Computed values

thallium iron telluride (TlFeTe₂) in No. 122; HSE06 hybrid DFT; computed minimum direct band gap: 1.13 eV; computed energy gap including spin-orbit interaction: 0.90 eV [experiment: TlFeTe2 (phase not stated): band gap 0.42 eV (electrical conductivity vs temperature)]
B6Sb in R-3m; r2SCAN meta-GGA; cell volume per atom: 10.3 Å3/atom
lanthanum copper antimonide (LaCu₃Sb₂) in No. 191; r2SCAN+rVV10; mass per unit volume: 7.86 g/cm^3; E_hull (compound itself excluded from the hull): 371 meV atom⁻¹; cohesive energy: 3.89 eV atom⁻¹; Fermi-level density of states: 0.49 per eV per atom
Sr₃SnOS₄ in No. 62; r2SCAN meta-GGA; ΔH_f: -1.88 eV atom⁻¹
CuFeO(AsO₄) in No. 58; HSE06 hybrid DFT; computed E_gap: 3.68 eV
cobalt molybdenum sulfide (CoMo₄S₈) in No. 156; DFT (PBEsol); shear modulus of elasticity: 35 GPa; E: 84 GPa
Nb₃Mn₃GeSiB in No. 174; r2SCAN meta-GGA; magnetization M: 0.00 μB per atom
PmScSiO₅ in No. 19; r2SCAN meta-GGA; cell volume per atom: 12.3 Å3/atom
Sr3VSb3 in C2/m; HSE06 hybrid DFT; mass per unit volume: 4.54 g/cm^3
Rb₂KZrTeBrF₄ in No. 107; r2SCAN meta-GGA; shear modulus of elasticity: 6 GPa; E: 17 GPa
Cu2Hg2SnSe5 in P1; r2SCAN+rVV10; magnetization M: 0.00 μB per atom
Sc₂SbS₅ in No. 12; r2SCAN+rVV10; mass per unit volume: 3.34 g/cm^3; E_hull (compound itself excluded from the hull): 84 meV atom⁻¹; cohesive energy: 4.73 eV atom⁻¹
Ra2Ge in Fm-3m, (110) surface; r2SCAN meta-GGA; E_vac − E_F: 2.22 eV
lithium aluminum hydride (LiAlH₄) in No. 60; r2SCAN meta-GGA (remark: the crystal is unstable); ΔE for H₂ release: 0.18 eV per molecule
KGa2SbSe2 in P-4m2; r2SCAN+rVV10; B_0: 39 GPa
Sc₂NiZn₁₆ intermetallic in No. 160; the RPA on formation and cohesion (on r2SCAN's orbitals); RPA cohesive energy: 1.73 eV atom⁻¹; energy of formation from the elements within the RPA: -0.16 eV atom⁻¹